| compound | space group | case | functional | remark | E_vac − E_VBM [eV] | expt. |
|---|---|---|---|---|---|---|
| orthorhombic Cd2ZnS2Te (010) | #44 | 8.4 Å film | GGA-PBEsol | - | 5.1 | - |
| rhombohedral CuGeAsS (11-20) | #160 | 9.6 Å film | GGA-PBEsol | - | 4.9 | - |
| orthorhombic RbSrCl3 (001) | #62 | 11.4 Å film | r²SCAN+SOC | - | 7.1 | - |
| rhombohedral Tl3AsSe3 (11-20) | #160 | 14.7 Å film | HSE06@PBE | - | 5.0 | - |
| orthorhombic InAl2NP2 (100) | #44 | 7.5 Å film | HSE12s | - | 6.1 | - |
| monoclinic Y2Se3 (010) | #15 | 18.0 Å film | GGA-PBEsol | - | 5.3 | - |
| tetragonal Hg2ZnSTe2 (100) | #119 | 6.5 Å film | r²SCAN+D3(BJ)-ATM | - | 5.2 | - |
| rhombohedral Ta2Cr2O11 | #166 | ultrathin sheet, 2 layers | N12-SX | - | 9.5 | - |
| orthorhombic SrMgGe (001) | #62 | 12.7 Å film | HSE06 hybrid DFT | - | 2.4 | - |
| rhombohedral GaTe | #166 | ultrathin sheet, 1 layer | r2SCAN meta-GGA | - | 5.5 | GaTe (C2/m): ionisation energy = 4.95 eV |
| rhombohedral FrRuF6 (11-20) | #166 | 4.1 Å film | GGA-PBEsol | - | 7.2 | - |
| hexagonal La2O3 | P-3m1 | (10-11) surface, 8.9 Å film | HSE06 hybrid DFT | - | 3.0 | - |
| NiS2 | - | platinum on the nickel site (Pt_Ni) in a sheet, 1 in 8 | DFT-LDA | - | 5.6 | - |
| monoclinic BeTlCl3 (110) | #12 | 6.8 Å film | HSE06 hybrid DFT | - | 7.7 | - |
| rhombohedral Hf3N4 (10-11) | #166 | 14.6 Å film | GGA-PBEsol | - | 5.5 | - |
| monoclinic GaAlTe3 (010) | #9 | 18.9 Å film | HSE06 hybrid DFT | - | 5.4 | - |
| trigonal Zn3S2Se (10-10) | #157 | 11.5 Å film | DFT-LDA | - | 6.0 | - |
| trigonal BaCa2Br6 (11-20) | #162 | 11.0 Å film | r²SCAN+D3(BJ)+SOC | - | 7.2 | - |
| monoclinic ScBi2AlO6 (010) | #14 | 11.2 Å film | HISS | - | 6.5 | - |
| cubic CoAsTe (001) | #198 | 11.8 Å film | r2SCAN meta-GGA | - | 4.9 | - |
| rhombohedral CsLiTlBi (11-20) | #160 | 9.8 Å film | GGA-PBEsol | - | 3.2 | - |
| orthorhombic Ca2SiS4 (001) | #70 | 11.2 Å film | HSE06 hybrid DFT | - | 6.7 | - |
| 1T-PdSe2 (11-20) | - | 3.8 Å film | HISS | - | 4.8 | - |
| monoclinic Mg2CdO3 (010) | #9 | 15.1 Å film | r2SCAN meta-GGA | - | 5.7 | - |
| tetragonal GeSi2 (110) | #141 | 5.5 Å film, hydrogen-capped | r2SCAN meta-GGA | doubtful: the cells may differ in a second way, such as a distortion that only some of them made, so their differences needn't come from the stated change | 5.5 | - |
| rhombohedral ZrTiNi2Ge2 (11-20) | #160 | 8.1 Å film | r²SCAN+rVV10 | - | 4.1 | - |
| AsP | - | sheet | TASK | - | 6.0 | - |
| xenotime-type HoAsO4 (110) | - | 7.5 Å film | HSE06 hybrid DFT | - | 8.8 | - |
| Cu2CdGeSTe3 | Cm | (010) surface, 4.2 Å film | r2SCAN meta-GGA | - | 5.4 | - |
| rhombohedral InAsF6 (11-20) | #148 | 15.2 Å film | r²SCAN+SOC | - | 7.9 | - |
| cubic Sr2AgBi (110) | #225 | 5.6 Å film | r2SCAN meta-GGA | - | 2.9 | - |
| GaAl2P3 | P31m | (10-10) surface, 17.3 Å film | SCAN+rVV10 | - | 5.8 | - |